rev-vdW-DF2 predicts that Al(C2H5)2 adsorbed on Al/Rh-terminated RhAl(110) has a shortest bond from adsorbate Al to surface Rh of 2.41 Å, a shortest bond from adsorbate Al to surface Al of 2.90 Å, a shortest bond from adsorbate C to surface Rh of 2.32 Å, a longest Al-C bond length within the adsorbate of 2.24 Å and a longest C-C bond length within the adsorbate of 1.54 Å.

rev-vdW-DF2 predicts that the AlF2/Rh(111) adsorption system has a shortest bond from adsorbate Al to surface Rh of 2.51 Å and a longest Al-F bond length within the adsorbate of 1.71 Å.